Calculated properties

The (010) surface of Ga2AlPAs2 (space group Imm2) (5.9 Å film) was studied in PBEsol, where its ionization energy equals 5.2 eV.
Within vdW-DF, Y4IrSe3 (space group Cmmm) is found to have a density of states within about 0.4 eV of the Fermi level of 0.621 states/eV per atom.
Within PBEsol, Pt7SnSb2 (100) (space group I4/mmm) (4.0 Å thick film) is found to have a surface energy of 1.5 J/m2.
Within MVS, CsTlO2 (11-20) (space group R-3m) (3.5 Å thick film) is found to have an ionization energy of 4.3 eV.